Calculated properties

Compound, Method, Remark, Result
InAs₀.₅P₀.₃₁₂₅Sb₀.₁₈₇₅/In₀.₁₈₇₅Ga₀.₈₁₂₅P₀.₂₅Sb₀.₇₅ interface grown on InAs(001), HSE06+SOC, -, hole barrier from the first layer into the second -0.370 eV; calculated first layer's gap 0.352 eV
CdS₀.₄₃₇₅Se₀.₄₃₇₅Te₀.₁₂₅/InAs interface grown on GaSb(110), HSE06+SOC, -, hole barrier from the first layer into the second -0.767 eV; calculated first layer's gap 1.373 eV; calculated second layer's gap 0.253 eV
In₀.₂₅Al₀.₇₅P₀.₄₃₇₅Sb₀.₅₆₂₅/Zn₀.₃₁₂₅Cd₀.₆₈₇₅S₀.₄₃₇₅Se₀.₅₆₂₅ interface grown on In₀.₆₂₅Ga₀.₃₇₅As(110), HSE06+SOC, -, hole barrier from the first layer into the second 1.211 eV; calculated first layer's gap 1.410 eV; calculated second layer's gap 1.758 eV
PbHfO₃/SrHfₓSn₁₋ₓO₃ (x = 0.75) interface grown on SrHf₀.₇₅Sn₀.₂₅O₃(001), a dielectric-dependent hybrid+SOC, -, hole barrier from the first layer into the second 1.370 eV; calculated first layer's gap 3.558 eV; calculated second layer's gap 6.666 eV
β-Al₁.₂₅In₀.₂₅Ga₀.₅O₃/β-AlGaO₃ interface grown on β-AlGaO₃(−201), a dielectric-dependent hybrid+SOC, this method failed a lab check: barrier for holes, hole barrier from the first layer into the second 0.151 eV
KNbO₃/Ba₀.₅Pb₀.₅Sn₀.₂₅Ti₀.₇₅O₃ interface grown on La₀.₅Y₀.₅ScO₃(001), a dielectric-dependent hybrid+SOC, -, hole barrier from the first layer into the second -0.391 eV; calculated first layer's gap 2.888 eV; calculated second layer's gap 2.884 eV
β-Al1.25Ga0.75O3/β-Al0.5Ga1.5O3 on β-Al0.5Ga1.5O3(001), a dielectric-dependent hybrid+SOC, this method failed a lab check: barrier for holes, hole barrier from the first layer into the second -0.185 eV
SrₓPb₁₋ₓTiO₃ (x = 0.5)/PbHfₓTi₁₋ₓO₃ (x = 0.25) interface grown on SrTiO₃(001), a dielectric-dependent hybrid+SOC, -, hole barrier from the first layer into the second 0.011 eV; calculated first layer's gap 2.535 eV; calculated second layer's gap 2.447 eV
Mg0.3125Zn0.6875O/ZnO on GaN(0001), HSE06+SOC, this method failed a lab check: barrier for holes, hole barrier from the first layer into the second -0.243 eV
β-AlGaO₃/β-(AlₓGa₁₋ₓ)₂O₃ (x = 0.125) interface grown on β-Al₀.₂₅Ga₁.₇₅O₃(001), a dielectric-dependent hybrid+SOC, this method failed a lab check: barrier for holes, hole barrier from the first layer into the second -0.085 eV
PbSnO₃/BaTiO₃ interface grown on PrScO₃(001), a dielectric-dependent hybrid+SOC, -, hole barrier from the first layer into the second 0.300 eV; calculated first layer's gap 3.028 eV; calculated second layer's gap 3.127 eV
GaN/AlₓGa₁₋ₓN (x = 0.375) interface grown on AlN(0001), HSE06+SOC, this method failed a lab check: barrier for holes, hole barrier from the first layer into the second 0.356 eV
K₀.₅Ag₀.₅Ta₀.₅Sb₀.₅O₃/YInO₃ interface grown on YInO₃(001), a dielectric-dependent hybrid+SOC, -, hole barrier from the first layer into the second -0.152 eV; calculated first layer's gap 4.516 eV; calculated second layer's gap 4.797 eV
KTaO3/YScO3 on SrTiO3(001), a dielectric-dependent hybrid+SOC, -, hole barrier from the first layer into the second -0.120 eV; calculated first layer's gap 3.854 eV; calculated second layer's gap 6.835 eV
LaYO3/PbZr0.75Sn0.25O3 on PbZr0.75Sn0.25O3(001), a dielectric-dependent hybrid+SOC, -, hole barrier from the first layer into the second -0.654 eV; calculated first layer's gap 6.831 eV; calculated second layer's gap 3.600 eV
InP/MgS₁₋ₓSeₓ (x = 0.8125) interface grown on InP(110), HSE06+SOC, -, hole barrier from the first layer into the second 1.455 eV; calculated first layer's gap 1.384 eV; calculated second layer's gap 3.602 eV
Ba₀.₅Sr₀.₅Sn₀.₅Ti₀.₅O₃/KNbO₃ interface grown on SrTiO₃(001), a dielectric-dependent hybrid+SOC, -, hole barrier from the first layer into the second -0.235 eV; calculated first layer's gap 5.354 eV; calculated second layer's gap 2.983 eV
SrGeO₃/KₓNa₁₋ₓTaO₃ (x = 0.5) interface grown on SrTiO₃(001), a dielectric-dependent hybrid+SOC, -, hole barrier from the first layer into the second 0.362 eV; calculated first layer's gap 2.206 eV; calculated second layer's gap 4.009 eV
Ge₁₋ₓSnₓ (x = 0.0625)/In₀.₁₂₅Al₀.₃₁₂₅Ga₀.₅₆₂₅P₀.₈₇₅Sb₀.₁₂₅ interface grown on Ge(110), HSE06+SOC, -, hole barrier from the first layer into the second 0.992 eV; calculated first layer's gap 0.482 eV; calculated second layer's gap 1.765 eV
SrZrₓHf₁₋ₓO₃ (x = 0.75)/BaZrO₃ interface grown on SrZr₀.₇₅Hf₀.₂₅O₃(001), a dielectric-dependent hybrid+SOC, -, hole barrier from the first layer into the second -0.127 eV; calculated first layer's gap 6.032 eV; calculated second layer's gap 5.287 eV
β-Al1.5In0.25Ga0.25O3/β-AlGaO3 on β-Ga2O3(001), a dielectric-dependent hybrid+SOC, this method failed a lab check: barrier for holes, hole barrier from the first layer into the second -0.174 eV
β-AlₓIn₁₋ₓGaO₃ (x = 0.75)/β-Ga₂O₃ interface grown on β-Ga₂O₃(−201), a dielectric-dependent hybrid+SOC, this method failed a lab check: barrier for holes, hole barrier from the first layer into the second 0.067 eV
β-Al1.5Ga0.5O3/β-Al1.5In0.25Ga0.25O3 on β-Al1.5Ga0.5O3(010), a dielectric-dependent hybrid+SOC, this method failed a lab check: barrier for holes, hole barrier from the first layer into the second 0.062 eV
In₀.₂₅Ga₀.₇₅P₀.₁₈₇₅Sb₀.₈₁₂₅/In₀.₉₃₇₅Ga₀.₀₆₂₅P₀.₃₁₂₅Sb₀.₆₈₇₅ interface grown on Al₀.₉₃₇₅Ga₀.₀₆₂₅Sb(001), HSE06+SOC, -, hole barrier from the first layer into the second -0.014 eV; calculated first layer's gap 0.368 eV